Computed values

r2SCAN run on low-density a-InGaZnO4 (ρ = 5.53 g/cm³), In atom (bonded to 4 O; 3.47 Å from the defect) at an O vacancy holding one H (charge +1; as H on metal; the missing O was bonded to 1 In, 1 Ga and 1 Zn; nearest metals Zn at 1.9 Å, In at 2.1 Å, Ga at 2.7 Å, Zn at 3.4 Å and Zn at 3.4 Å) (remark: such values missed their lab check, which had only other elements; a learned potential made the glass; includes a lasting rearrangement of the glass) finished: quadrupole coupling constant C_Q of ¹¹⁵In = 293 MHz, EFG asymmetry parameter η = 0.52